Computed values

With SCAN+rVV10, we obtain for Ga_Si in CuInSiO4 (Imma, orthorhombic) (1 in every 6 substituted) (remark: doubtful: it includes the strain energy of another functional's geometry) a ΔE_sub of 2.58 eV. Calculations on As substituting for Bi in Mg3Rh3Bi (R-3m) (1 in 4) with TM (remark: doubtful: it includes the strain energy of another functional's geometry) yield a ΔE_sub of -0.72 eV.